Computed values

[ωB97M-V//r2SCAN+rVV10] a-SiO2 (4.1 OH/nm²), WF6 adsorbed on a full inhibitor layer of (dimethylamino)trimethylsilane (bound by SiMe3(NMe2) + H* → SiC3H9* + C2H7N; 2.8 per nm²), less one molecule per cell,, 1.45 nm² supercell (remark: not checked against measurements; one patch of a glass that a learned potential made; the slab has a lower form): molecular adsorption energy (negative if bound) = -0.39 eV
[PBE0-D3(BJ)/SMD//B3LYP-D4] the aqueous cleavage of the Si-H bond of Si(GeH3)(OH)2-H (a cluster model of SiGe) by HF2⁻, 3 further explicit waters, etchant at 1 mol/L, associative path (remark: this method missed its lab check; the change with temperature is unreliable): log10 of the Eyring rate per bond in s⁻¹ (80 °C, 1 mol/L of etchant) = 3.2
[PBEsol on r2SCAN geometries] Al at an W site in a-WSi2, averaged over sites (remark: not checked against measurements; a learned potential made the glass; sites were chosen for an easy hop of the host's atom): barrier to hop into a neighbouring W vacancy = 0.67 eV
[r2SCAN+rVV10] wurtzite GaN with Gd on 50% of the cation sites, stress-free, one quasi-random Ga24Gd24N48 cell: mean Bader charge of Ga = 1.59 e, mean Bader charge of Gd = 1.88 e, mean Bader charge of N = -1.73 e
[scalar-relativistic r2SCAN] isolated Br⁰–Ru⁰ atom pair, different orbitals for different spins, lowest state found: expectation value of S² (1.3 Å apart) = 0.76, expectation value of S² (1.4 Å apart) = 0.76, expectation value of S² (1.5 Å apart) = 3.77, expectation value of S² (1.6 Å apart) = 3.77, expectation value of S² (1.8 Å apart) = 3.77, expectation value of S² (2 Å apart) = 3.77
[detailed balance with unit sticking on rev-vdW-DF2] adsorbed AlH2(Me-amd) on iridium (111), Me-amd: N,N'-dimethylacetamidinate (remark: this method missed its lab check on binding energies; a bond is so stretched that an adsorbate may be little more than its pieces): log10 of the desorption rate constant in s⁻¹ (200 °C) = -25.7, log10 of the desorption rate constant in s⁻¹ (300 °C) = -18.2, log10 of the desorption rate constant in s⁻¹ (400 °C) = -13.0
[r2SCAN+rVV10 + transition-state theory with a kT/h prefactor] Si_3≡Si• centre near the interface of SiO2 on Si0.75Ge0.25(001) strained to Si, 0.8 Å into the Si0.75Ge0.25 from interface 2, total charge 0, reaction: Si• + NH3 → Si-NH2 + H (remark: one path at one site in one model; the bonds that change differ from those named; the released atom ends up bonded, not free; the products have a lower arrangement; not checked against measurements): log10 of the zero-point-corrected reverse rate per second (at 125 °C) = 4.5, log10 of the zero-point-corrected reverse rate per second (at 400 °C) = 8.2
[HISS] an As dangling bond (backed by two Ga and one In) with added F near the interface of Al2O3 on In0.5Ga0.5As(110), 0.6 Å into the In0.5Ga0.5As from interface 1, the upper (110) face of In0.5Ga0.5As against Al2O3 (remark: one site in one model; a metastable level in HSE06; a lower structure may be missing; the passivant doesn't stay bonded at the defect; the defect moves or rebonds away from this site; the same calculation in HSE06 missed its lab check): transition level above valence band of In0.5Ga0.5As (0/-1) = 0.09 eV, transition level above valence band of In0.5Ga0.5As (-1/-2) = 0.11 eV
[r2SCAN on r2SCAN+rVV10 geometries] clean C54-TiSi2(001), C atom (bonded to 3 H and N; one of 3 alike) of intact adsorbed NMe3, surface coverage 0.64 nm⁻² (remark: the thin slab distorts; the surface is metastable, as it has a lower form): Bader charge of C (ground state) = 0.27 e, Bader charge of C (with the core hole, counting its charge) = -0.83 e, adsorbate's gain of Bader electrons with the core hole (which overstates the charge transfer) = 0.31, range of the initial-state C 1s shifts over the like atoms (highest less lowest) = 0.11 eV
[r2SCAN+rVV10] Pca2₁ ZrO2 with 3.12% Ge on the cation sites, cell and ions relaxed to zero stress, single Zr31GeO64 SQS cell, single-domain state, 1 along the long axis, 3 along P measured from the fluorite phase: clamped-ion piezoelectric constant e33 = 0.64 C/m², internal-strain part of the piezoelectric constant e33 = -2.37 C/m², clamped-ion elastic constant C33 = 428 GPa
[r2SCAN meta-GGA] amorphous In-Ga-Zn-O (In:Ga:Zn = 1:1:2), O atom (bonded to 1 In and 3 Zn; 3.40 Å from the defect) at interstitial H (charge -1; as a hydroxyl; nearest metals Zn at 2.4 Å, Zn at 2.5 Å, In at 2.7 Å, Zn at 2.8 Å and Zn at 3.3 Å) (remark: not checked against measurements; a learned potential made the glass; metals trap two of the electrons, and in HSE06 such forms are almost never as stable as charge +1; includes a lasting rearrangement of the glass; without the cell's charged background, about 0.2 eV higher per unit of positive charge; with the core hole its sign may differ): initial-state O 1s binding-energy shift (relative to its element's mean in the defect-free film) = 0.17 eV, initial-state O 1s binding-energy shift (relative to the same atom without the defect) = 0.29 eV
[detailed balance with unit sticking on optB88-vdW//rev-vdW-DF2] cyclo[C(CH3)CH2CH2CH2CH] on Si-terminated PtSi(011) (axes b < a < c) (remark: the same calculation in rev-vdW-DF2 missed its lab check on binding energies): log10 of the desorption rate constant in s⁻¹ (200 °C) = -0.1, log10 of the desorption rate constant in s⁻¹ (300 °C) = 3.1, log10 of the desorption rate constant in s⁻¹ (400 °C) = 5.3